amorphous SiO2 with 4.1 OH per nm², band of the Si-H stretch of SiH bonded to two Cl and O (one mode per cell) at the reacting site before the step O-SiHCl2* + H2O → O-SiHCl(OH)* + HCl (earlier: SiHCl3 binds at O-H and loses Cl as HCl), 1.5 nm² cell by DFT (PBEsol) (remark: such values missed their lab check in r2SCAN+rVV10; one small patch, and a learned potential made the glass) -> harmonic vibrational wavenumber ν̃ 2247 1/cm